Compound; Functional; Remark; Result
Bi4Ge3O12(110) covered by BeSe(110); r2SCAN+rVV10 with HSE06 band edges; -; VBM of BeSe relative to Bi4Ge3O12 1.66 eV
film of ZnSiO3(100) on Si(111); r2SCAN+rVV10; -; shortest nearest-neighbor distance across the interface 1.69 angstrom
Pmmn Cu3Sn(001) on P-3m1 MgBe2N2(10-11); r2SCAN+rVV10 with HSE06 band edges; this method failed a lab check: a barrier's change between two metals on one substrate; "electron Schottky barrier 3.64 eV; hole Schottky barrier 1.79 eV"
CuGaSe2(110) covered by BeTe(110), fit 3; r2SCAN+rVV10 with dielectric-dependent hybrid r2SCAN band edges; this method missed its lab check; "VBM of BeTe relative to CuGaSe2 -0.14 eV; CBM of BeTe relative to CuGaSe2 1.26 eV"
Zr3Mo on amorphous Al2O3; r2SCAN with HSE06 band edges; "a learned potential made the glass; doubtful"; hole Schottky barrier 4.594 eV
InSb/ZnMgTe (Zn content 18.75%), pseudomorphic on InSb(110); HSE06 with spin–orbit coupling; this method failed a lab check: barrier for electrons; CBM of Zn0.1875Mg0.8125Te relative to InSb 1.135 eV
YAg contact to Ge(100); r2SCAN with HSE06 band edges; this method failed its lab check; "electron Schottky barrier 0.40 eV; hole Schottky barrier 0.25 eV"
film of fcc Co(110) on ZrSi2(010); r2SCAN+rVV10; -; "work of interfacial separation 4.71 J m⁻²; shortest nearest-neighbor distance across the interface 2.17 angstrom; ΔΦ (Co relative to ZrSi2) -0.89 eV"